| Formula | Space group | System | Method | Remark | Result |
|---|---|---|---|---|---|
| Y2CuGa | No. 225 | (1 1 0) facet, 9.9 Å thick film | DFT-PBEsol | - | surface energy per unit area 1.17 J m⁻² |
| Y5Te | No. 123 | (1 1 0) facet, 5.4 Å thick film | DFT-PBEsol | - | surface energy per unit area 0.89 J m⁻² |
| Ag2InGaSe2Te2 | No. 5 | (1 0 0) facet, 12.5 Å thick film | DFT-PBEsol | doubtful: the gap is so narrow that the bands may be crossed or inverted | calculated E_g 0.13 eV |
| HgZn2Te3 | I-4m2 | - | PET-MAD-S 1.6 (machine-learned potential) | - | enthalpy of formation -0.46 eV/atom |
| Ga4Al4N7As | No. 8 | - | optB88-vdW | - | density of states within about 0.4 eV of the Fermi energy 0.037 states/eV per atom |
| Rb2CrF5 | No. 123 | V_F^{0} center (5-fold site), cell size N_atoms = 32 | PBEsol+DMFT | - | largest long-lived d-shell local moment in the paramagnetic state 3.889 Bohr magnetons; highest instantaneous on-site magnetic moment of the d electrons 3.926 Bohr magnetons |
| Ba3Zn4Si4 | Immm | neutral Zn interstitial, 33-atom cell | optPBE-vdW | - | density of states within about 0.4 eV of the Fermi energy 0.315 states/eV per atom |
| SrSbAsO6 | P312 | (11-20) surface, 5.1 Å film | DFT-PBEsol | - | surface energy per unit area 0.88 J m⁻² |
| L12 CrPt3 | Pm-3m | (111) surface, 6.7 Å film | DFT-HSE06 | doubtful: it includes the strain energy of another functional's geometry | surface energy per unit area 1.67 J m⁻² |
| BaCaCoNaN | No. 74 | - | DFT-PBEsol | - | polycrystalline transverse sound velocity 2.539 km/s; Debye characteristic temperature from elastic data 302.6 K |
| RuPt6Pd | No. 123 | Cu_Pd center, substituted fraction x = 1/4 | HISS | - | density of states within about 0.4 eV of the Fermi energy 0.802 states/eV per atom |
| Fr8Hg2AsP3 | Pm | - | r2SCAN+D4+SOC | doubtful: it includes the strain energy of another functional's geometry | mixing enthalpy with respect to R-3m Fr4HgP2 and R-3m Fr4HgAs2 0.437 meV atom⁻¹ |
| Pt5AgSi | P4/mmm | Al substituting for Si, 1 in 4 | r2SCAN+SOC | - | density of states within about 0.4 eV of the Fermi energy 0.699 states/eV per atom |
| YZn2Ge2 | No. 63 | (1 1 0) facet, 7.8 Å thick film | rev-vdW-DF2 | - | density of states within about 0.2 eV of the Fermi energy 0.448 states/eV per atom |
| CoSe (cobalt monoselenide) | No. 166 | 2D sheet, 1-layer | DFT (LDA) | doubtful: it includes the strain energy of another functional's geometry | enthalpy of formation -0.23 eV/atom |
| AgCu4Al2 | I4/mmm | (100) surface, 4.5 Å film | DFT-r2SCAN | doubtful | density of states within about 0.2 eV of the Fermi energy 0.422 states/eV per atom |
| Y4Pd3Cu | No. 25 | Sc_Y center (next to 7 Pd), substituted fraction x = 1/16 | DFT-PBEsol | - | ΔE_sub 0.21 eV |
| La3Cu4Zn7 | No. 12 | V_Cu^{0} center (9-fold site), cell size N_atoms = 28 | DFT-HSE06 | - | density of states within about 0.4 eV of the Fermi energy 0.486 states/eV per atom |
| Y2RuNiGa4 | No. 38 | H_i^{0} center, 32-atom supercell, elemental reference states | optPBE-vdW | doubtful: it includes the strain energy of another functional's geometry | defect formation energy -0.14 eV |
| Ge2Si5C5 | No. 156 | V_Ge^{0} center (3-fold site), cell size N_atoms = 48 | DFT-r2SCAN | - | density of states within about 0.4 eV of the Fermi energy 0.181 states/eV per atom |
| Cs2IrClBr5 | No. 107 | (1 0 0) facet, 3.7 Å thick film | DFT-PBEsol | - | density of states within about 0.2 eV of the Fermi energy 0.953 states/eV per atom; spin polarization ratio near the Fermi energy -78.38 %; largest on-site spin moment 0.532 Bohr magnetons |
| SmNi2B2C | No. 139 | - | DFT-HSE06 | - | calculated E_g 0.00 eV |
| LiCrBr4 | No. 10 | 2D sheet, 3L | TASK | - | largest on-site spin moment 3.355 Bohr magnetons |
| Ag4Al3GaS8 | No. 5 | - | DFT-PBEsol | doubtful: it relaxed to a cell whose proportions differ from the given one's by over 8% | mean atomic volume 20.7 Å^3/atom |
| PdRhNi2AsP | No. 99 | - | DFT-HSE06 | - | mean atomic volume 12.7 Å^3/atom |
| BaTiF6 (barium fluorotitanate) | No. 166 | (11-20) facet, 11.1 Å thick film | DFT-PBEsol | - | surface energy per unit area 0.20 J m⁻² |
| MgZrSb | - | (100) film, about 11 Å thick (on the ordered crystal's own axes), with In for the outermost Mg | DFT-HSE06 | - | density of states within about 0.2 eV of the Fermi energy 0.403 states/eV per atom |
| Zr3Au2In | P4/mmm | - | DFT-PBEsol | without LO-TO splitting | highest-frequency Γ mode without LO–TO splitting 188 1/cm |
| Ti4CuGa5 | P4/m | (101) surface, 13.1 Å film | DFT-r2SCAN | - | mean NN distance 2.660 Å; separation of the film's two opposite outermost atomic planes 12.32 Å; separation of the closest pair of atoms 2.554 Å |
| Rb2Te5 | No. 12 | (0 0 1) facet, 10.2 Å thick film | DFT-HSE06 | - | calculated E_g (direct) 1.281 eV |
| Hf5N2 | No. 2 | Ti_Hf center (site 3 of 3), substituted fraction x = 1/20 | DFT-r2SCAN | - | unit-cell parameter a 5.471 Å; b-axis lattice constant 6.079 Å; length of lattice vector c 7.608 Å; ⟨d_NN⟩ (dopant site, 3-fold coordination) 2.166 Å; volume change per atom -1.007 % |
| SrAuZnSi2 | No. 119 | (1 0 0) facet, 6.4 Å thick film | rev-vdW-DF2 | doubtful: it includes the strain energy of another functional's geometry | surface energy per unit area 1.07 J m⁻² |